According to r²SCAN, Mn$_{Hf}$ in monoclinic HfO$_{2}$ (P2$_{1}$/c) (q = -2, spin state 2S = 5) has a smallest eigenvalue of the on-site force-constant matrix of Mn of 7.2 eV/Å², a Mn self-force constant in the principal direction of intermediate stiffness of 9.4 eV/Å² and a largest eigenvalue of the on-site force-constant matrix of Mn of 10.3 eV/Å².